[r²SCAN+rVV10] polar o-Hf0.5Zr0.5O2 with 6.25% of the cations replaced by Ce, on a (111) polar-phase template at 0% epitaxial strain, in its own energetically favored orientation, one Hf15Zr15Ce2O64 quasirandom configuration (remark: not checked against measurements): smallest pseudocubic lattice constant = 5.072 Å, intermediate axis length of the pseudocubic unit cell = 5.095 Å, largest pseudocubic lattice parameter = 5.265 Å
[CCSD(T)//ωB97X-D3(BJ)] Cl⁺ fragment ion production via e⁻ + RhFCl → RhF + Cl⁺ + 2e⁻ in the gas phase (remark: not checked against measurements): E_th (thermochemical, 0 K) = 16.47 eV
[transition-state theory on r²SCAN+rVV10] bare tungsten(110), tricarbonyl(trimethylenemethane)ruthenium adsorbed on a full inhibitor layer of (dimethylamino)trimethylsilane (bound by SiMe3(NMe2) → SiC5H14N* + ½ H2; 2.0 per nm²), less one molecule per cell,, 1.48 nm² supercell (remark: not checked against measurements; with estimated vibrations): Arrhenius E_des for intact molecular desorption at 250 °C = 5.41 eV, base-10 logarithm of the Arrhenius A factor for non-dissociative desorption in s⁻¹ at 250 °C = 20.3, log10 of the rate coefficient for molecular desorption in s⁻¹ at 150 °C = -44.2, log10 of the rate coefficient for molecular desorption in s⁻¹ at 250 °C = -31.8, log10 of the rate coefficient for molecular desorption in s⁻¹ at 350 °C = -23.5
[ωB97X-D3(BJ)] gaseous SiFI2, name: fluorodiiodosilyl radical: distance between the silicon and fluorine atoms = 1.600 Å, Si–I distance (center to ligand) = 2.414 Å, F-Si-I bond angle = 108 °, I-Si-I bond angle = 112 °
[ωB97M-V//ωB97X-D3(BJ)] gaseous RhF2(NH2), name: amidodifluororhodium (remark: a ground state's spin is unsure): 2S+1 (ground state) = 3
[rev-vdW-DF2] cyclo[CH(SiCl3)CHCHCHCH]* ⟶ cyclo[CH(SiCl2)CHCHCHCH]* + Cl* on TaSi2(10-12) with Si termination (remark: not checked against measurements): reaction energy relative to isolated adsorbed species, without coadsorbate interactions = -1.01 eV
[HSE06-D3(BJ)//r²SCAN+rVV10] wurtzite CoO(0001) with 5.7 bridging OH per nm² (a model of cobalt's native oxide), reaction Ru(EtCp)2 → C14H17Ru* + H* (by C-H scission, and then H2O leaves to the gas; Ru(EtCp)2 = bis(ethylcyclopentadienyl)ruthenium) at a full inhibitor layer of acetylacetone (enol) (bound by Hacac + OH* → C5H7O2* + H2O; 2.8 per nm²), 1.40 nm² cell (remark: not checked against measurements; from a constrained structure, not a true saddle; other bonds change too; the highest top is that of the by-product's leaving; the true top may be higher): transition-state level, with the zero of energy at the separated reactants = 2.80 eV, activation barrier relative to the adsorbed state = 3.55 eV, energy of an earlier top, at which the bonds change (relative to the separated reactants) = 1.89 eV
[HSE06-D3(BJ)//r²SCAN+rVV10] (110) ZnF2 surface, reaction Zn(NMe2)2* → Zn vacancy + Zn(NMe2)2(g) at a top Zn atom (originally bonded to 5 F), 1.65 nm² surface cell (remark: not checked against measurements; a state may be metastable): etch product desorption energy = 2.92 eV
[PBE0-D3(BJ)//ωB97X-D3(BJ)] reaction ZnH(SiH3)(g) + e⁻ → Zn(SiH3)⁺(g) + H⁻(g) + e⁻ (remark: not checked against measurements): E_th (thermochemical, 0 K) = 9.39 eV
[HSE06 hybrid DFT] Li-Si co-doped wurtzite AlN with 2.08% Li and 4.17% Si on the cation sites, relaxed lattice parameters and positions (zero stress), one Al45Si2LiN48 SQS, no configurational averaging: stiffened longitudinal acoustic velocity along c = 11.07 km s⁻¹
[B2GP-PLYP-D3(BJ)//ωB97X-D3(BJ)] vapor-phase Mo(C4H6)(CO) splitting into neutral Mo(C4H6) and CO fragments, ligand: butadiene (remark: not checked against measurements; a ground state's spin is unsure): BDE at 0 K = 2.39 eV
[r2SCAN meta-GGA] amorphous multicomponent oxide with In, Ga and Zn cations in a mole ratio of 1:2:1, Ga atom (neighbours O at 1.83, 1.86 and 1.86 Å; nearest metal In at 2.98 Å; 1.68 Å from the defect) at an O vacancy (charge +1; the missing O was bonded to 1 In and 2 Ga; nearest metals Ga at 1.7 Å, In at 1.8 Å, Ga at 2.8 Å, Zn at 3.3 Å and Ga at 3.4 Å) (remark: not checked against measurements; a learned potential made the glass; this method's Ga and In couplings were 30 to 70% too small in two measured radicals; the isotropic part lacks core polarization; this form is never the stable one in HSE06): A_iso(⁶⁹Ga) = 1164 MHz, smallest-magnitude principal component of the ⁶⁹Ga HFC tensor = 1108 MHz, ⁶⁹Ga hyperfine principal value (intermediate in magnitude) = 1110 MHz, ⁶⁹Ga hyperfine tensor eigenvalue of greatest magnitude = 1274 MHz
[DFT (PBEsol)] bromellite (BeO), interstitial H atom (H_i), at the global minimum of its migration energy profile (remark: a rival form or path lies close; not checked against measurements): Ω_rel for q = +1 with E_F at the valence-band maximum = 4.7 Å^3, relaxation volume in charge state +1 with the Fermi level at the conduction band minimum = 12.4 Å^3
[r²SCAN + Boltzmann transport with a constant mean free path] LaAl2Ge2 [P-3m1], r2SCAN structure (remark: not checked against measurements): transverse Lorentz-force magnetoresistance Δρ/ρ (mean over three axes, B × MFP = 100 T nm) = 0.82 %, transverse Lorentz-force magnetoresistance Δρ/ρ (mean over three axes, B × MFP = 1000 T nm) = 36 %, longitudinal orbital MR (three-axis average, field × mean free path = 100 T nm) = 0.58 %, longitudinal orbital MR (three-axis average, field × mean free path = 1000 T nm) = 28 %
[CCSD(T)//ωB97X-D3(BJ)] the gas-phase dissociative electron attachment e⁻ + Rh(allyl)(CO) → Rh(CO) + allyl⁻ (remark: not checked against measurements): E_th (thermochemical, 0 K) = 2.59 eV
[r²SCAN + Kubo-Greenwood on PBEsol geometries] Ta2N [P-3m1], randomly placed C atoms on N sites, 3.0 per 100 lattice sites, or 9% of the N sites, atoms at rest, averaged over directions (remark: not checked against measurements; the extrapolation to zero broadening is over 20% unsure; unreliable and perhaps mostly an artifact, as the method gives even the perfect crystal a sizable resistivity): residual resistivity ρ_0 = 2.8 μΩ·cm, concentration-normalised residual resistivity of the defects = 0.92 μΩ cm per % of sites
[r²SCAN with HSE06 band edges] α-Si3N4, interstitial B atom (B_i) (remark: a lower state may be missing; such peaks were too low in GaN): peak photon energy emitted if hole capture by the -1 charge state is radiative = 2.75 eV
[r²SCAN+rVV10] fluorine-covered α-cristobalite SiO2(101) at 4.9 F atoms/nm², etch step (*O)3SiF + HCl(g) → (*O)2SiClF + *OH (HCl breaking the Si-O back bond), 1.63 nm² surface cell (remark: so low a frequency is only rough): lower limit of the transition-state imaginary vibrational frequency = 174 1/cm
[B3LYP-D4/C-PCM] the third transition state in the aqueous cleavage of the Si-Si bond of SiH2F-SiH3 (a cluster model of silicon) by OH⁻, 3 further explicit waters, etchant at 1 mol/L, associative path; at this point: H transfer: Si–Si(leaving group) distance = 4.112 Å, unsigned wavenumber of the imaginary mode = 442 1/cm
[ωB97X-D3(BJ)] gaseous GeCl3(OCH2CF3), name: trichloro(2,2,2-trifluoroethoxy)germane: net Hirshfeld charge on the Ge atom = 0.49 e, Hirshfeld charge on each Cl atom = -0.10 e, Hirshfeld charge on the 2,2,2-trifluoroethoxo ligand = -0.18 e
[transition-state theory on r²SCAN+rVV10] bare copper(111), HfCl4 adsorbed on a full inhibitor layer of 1-hexyne (bound by BuCCH → C6H9* + ½ H2; 6.1 per nm²), A = 1.48 nm², P = 10 Pa (remark: not checked against measurements; with estimated vibrations): log10 of the equilibrium site occupancy (fraction of sites) by the intact molecule at 250 °C, neglecting reactions = -10.5
[r²SCAN-D4/SMD//B3LYP-D4] Si–N bond cleavage in Si(OH)3-NHBH2 (a cluster model of SiBN) by HF together with H3O⁺ in aqueous solution, associative mechanism, 3 additional explicit waters, preformed etchant complex at 1 mol/L (remark: this method missed its lab check): Gibbs free energy of association of the separated reactants into the reactant complex at 25 °C = 22.2 kJ mol⁻¹, free energy of TS1 with respect to the isolated reactants at 25 °C (Si–F formation with 3 H transfers) = 57.6 kJ mol⁻¹, G(first intermediate, adduct) − G(separated reactants) at 25 °C = 18.9 kJ mol⁻¹, free energy at 25 °C of the second activated complex (2 hydrogen transfers) relative to the sum of the individual reactant free energies = 56.8 kJ mol⁻¹, Gibbs free energy change from the separated reactants to the second intermediate, an adduct, at 25 °C = 55.8 kJ mol⁻¹, Gibbs energy of the third reaction intermediate (adduct) minus the summed Gibbs energies of the individual reactants at 25 °C = 22.9 kJ mol⁻¹
[HSE06 hybrid DFT] HfSiO4 [I41/amd], vacancy–vacancy defect pair (VO–VSi), charge -3, spin 1/2, about Cs symmetry, nucleus: O with 1 Si at 1.63 Å and 2 Hf at 2.19 Å, 2.19 Å from the atom with the most spin: isotropic hyperfine parameter a for ¹⁷O = -14.7 MHz, uniaxial hyperfine constant b of the oxygen-17 nucleus (A∥ = a + 2b) = -2.15 MHz, C_Q(¹⁷O) = -3.44 MHz, EFG asymmetry (V_xx − V_yy)/V_zz = 0.73, Voronoi spin population of the atom = 0.076 electrons, local s-channel spin population (PAW-sphere projection) = 0.001 electrons
[r²SCAN+rVV10] substrate-free Hf0.5Zr0.5O2 film 8 cation layers thick, cut parallel to the (-101) plane of the monoclinic P21/c crystal, alternating Hf/Zr planes, (1×2) surface cell, no adsorbates (remark: not checked against measurements): average bond length of 2-fold coordinated surface O = 2.00 Å, mean Bader charge q_B of μ_2-O at the surface = -1.29 e, average bond length of 3-fold coordinated surface O = 2.10 Å, mean Bader charge q_B of μ_3-O at the surface = -1.30 e
[r2SCAN meta-GGA] amorphous InGaZnO4 (cooled at 3 K/ps), O atom (bonded to 2 Ga and 1 Zn at 1.83 to 1.99 Å), defect-free, quenched sample 3 (remark: such values missed their lab check; a learned potential made the glass): ¹⁷O quadrupolar coupling constant C_Q = 3.91 MHz, electric-field-gradient (EFG) asymmetry η = 0.29
[harmonic transition-state theory on r²SCAN+rVV10//rev-vdW-DF2] reaction chd* → cyclo[CH2CHCHCHCHCH]* + H* on Si-terminated Mo5Si3(110), chd: 1,3-cyclohexadiene (remark: the same calculation in rev-vdW-DF2 missed its lab check on barriers; the barrier may be too low, as DFT didn't follow the whole path): log₁₀ of the forward rate constant k_f (s⁻¹) at 200 °C = 3.1, log₁₀ of the forward rate constant k_f (s⁻¹) at 300 °C = 4.9, log₁₀ of the forward rate constant k_f (s⁻¹) at 400 °C = 6.2, common logarithm of the rate constant of the back reaction in s⁻¹ per site, at 300 °C and unit coverages = 5.6, base-10 logarithm of the reactive sticking coefficient at 300 °C = 0.0
[RPBE + a wind-force scattering model] Ag [Fm-3m], exchange of a solute Ti atom with a neighboring Ag vacancy, migration path of 2.9 Å, initial-to-final site vector (0, 0.5, 0.5) in crystal coordinates (remark: the same calculation in r2SCAN missed its lab check; the functionals differ widely; not relaxed in its magnetic state): electron-wind coefficient K = Z*_wind ρ for current along the jump (negative for a push along the electron flow) = -631 μΩ·cm
[PBEsol on HSE06 geometries] amorphous InGa3Zn2O8 with an amorphous Al2O3 overlayer, O vacancy with added 2 H (charge +2; 0.9 Å into the amorphous InGa3Zn2O8 from the interface; nearest its centre are H at 1.0 Å, H at 1.4 Å and O at 2.0 Å) in a stack (remark: atoms' shifts narrowly missed their lab check; one small model of the interface; includes a wider rearrangement of the stack): defect-induced ΔE_B(O 1s) (initial state, one atom 3.0 Å from the defect center, 3rd highest of 3 distinct values there) = 0.05 eV, defect-induced ΔE_B(O 1s) (initial state, one atom 3.0 Å from the defect center, 2nd highest of 3 distinct values there) = 0.42 eV, defect-induced initial-state O 1s binding-energy shift for one atom 3.0 Å from the defect center (highest value among 3 site types at that distance) = 0.87 eV, initial-state contribution to the defect-induced Ga 2p binding-energy shift of an atom 3.1 Å from the defect's center = 0.22 eV, initial-state contribution to the defect-induced Al 2p binding-energy shift of an atom 3.1 Å from the defect's center = 0.70 eV, initial-state contribution to the defect-induced O 1s binding-energy shift of an atom 3.2 Å from the defect's center = 0.55 eV
[transition-state theory on optB88-vdW//r²SCAN+rVV10] bare Mo(110), MoO2Cl2 adsorbed, 1.12 nm² cell (remark: not checked against measurements; a structure isn't fully relaxed; the adsorbed molecule has a nearly broken bond): Arrhenius E_des for intact molecular desorption at 250 °C = 4.44 eV, log10 of the rate coefficient for molecular desorption in s⁻¹ at 150 °C = -35.0, log10 of the rate coefficient for molecular desorption in s⁻¹ at 250 °C = -24.9, log10 of the rate coefficient for molecular desorption in s⁻¹ at 350 °C = -18.0, log10 of the rate coefficient for molecular desorption in s⁻¹ at 450 °C = -13.1
[optB88-vdW//r²SCAN+rVV10] Si(100)-(2×1), with one H on each dimer atom, reaction Si-H* + Ru(tmm)(CO)3 → Si-Ru(CO)3(tmm·H)* (Ru(tmm)(CO)3 = tricarbonyl(trimethylenemethane)ruthenium), 1.18 nm² cell (remark: r2SCAN+rVV10 missed its lab check on barriers; from a constrained structure, not a true saddle): activation barrier relative to the adsorbed state = 1.59 eV, transition-state level, with the zero of energy at the separated reactants = 1.08 eV
[rev-vdW-DF2] elementary step AlClI* → AlI* + Cl* at the Al/Rh-terminated (110) surface of RhAl (remark: this method puts whole depositions too far uphill; a pose with a barely broken bond is lower): reaction energy relative to isolated adsorbed species, without coadsorbate interactions = 0.12 eV
[r²SCAN+rVV10 with PBEsol's Born charges and ε∞] rutile TiO2 with 3 Sc for Ti and 1 interstitial Sc in 16 formula units, lowest arrangement found, stress-free, space group P1, the ideal rutile cell's axes a ≤ b, single domain at 0 K and fixed strain (remark: this method missed its lab check; the rutile cell can't hold a distortion that may lower it; undoped rutile TiO2 comes out much too soft): large-signal permittivity along c over ±1 MV/cm = 57.5, induced polarization at 1 MV/cm in the stiffer direction along the c axis = 4.94 μC/cm², energy-storage density W at E = 1 MV/cm (E ∥ c, stiffer polarity) = 2.46 J/cm³, field-induced polarisation along c at 1 MV/cm, softer sense = 5.06 μC/cm², ESD at 1 MV/cm (along c, softer polarity) = 2.54 J/cm³